Computed values

r²SCAN+rVV10 with HSE06 band edges gives P2/c ScTaO4(110) on Ia-3 Y2O3(110) a valence-band edge of ScTaO4 above that of Y2O3 of -0.0916 eV and a conduction-band edge of ScTaO4 above that of Y2O3 of 0.0226 eV. r²SCAN+rVV10 with HSE06 band edges gives the Fm-3m PbS(100)/F-43m ZnTe(100) heterojunction a valence-band edge of PbS above that of ZnTe of -0.173 eV and a conduction-band edge of PbS above that of ZnTe of -1.76 eV. r²SCAN+rVV10 with HSE06 band edges gives Fm-3m BaO(100) on Im-3 IrP3(100) a valence-band edge of BaO above that of IrP3 of -2.22 eV and a conduction-band edge of BaO above that of IrP3 of 0.314 eV. r²SCAN+rVV10 with HSE06 band edges predicts that the Fm-3m KF(100)/Pnma LaBO3(101) heterojunction has a valence-band edge of KF above that of LaBO3 of -1.94 eV and a conduction-band edge of KF above that of LaBO3 of -0.278 eV.